{"formula": "amorphous gallium zinc oxide with an atomic Ga:Zn ratio of 1:2", "case": "O atom (neighbours Ga at 1.85 Å (which has 4 O), Ga at 1.92 Å (4 O), Zn at 1.96 Å (4 O); 2.76 Å from the defect) at an O vacancy (charge 0; the missing O was bonded to 2 Ga and 1 Zn; nearest metals Zn at 1.5 Å, Ga at 1.9 Å, Ga at 2.4 Å, Zn at 3.2 Å and Zn at 3.4 Å)", "xc": "r2SCAN", "remark": "such values missed their lab check; a learned potential made the glass; the sign means little, as η is near 1", "C_Q(¹⁷O) [MHz]": 5.54, "η (EFG)": 1}
{"formula": "amorphous gallium zinc oxide with an atomic Ga:Zn ratio of 2:1", "case": "O atom (bonded to 2 Ga and 1 Zn; 3.60 Å from the defect) at an O vacancy (charge +2; the missing O was bonded to 2 Ga and 1 Zn; nearest metals Zn at 2.2 Å, Ga at 2.9 Å, Ga at 3.4 Å, Ga at 3.4 Å and Zn at 3.4 Å)", "xc": "HSE06 on r2SCAN geometries", "remark": "such values missed their lab check; a learned potential made the glass; includes a lasting rearrangement of the glass", "C_Q(¹⁷O) [MHz]": -4.99}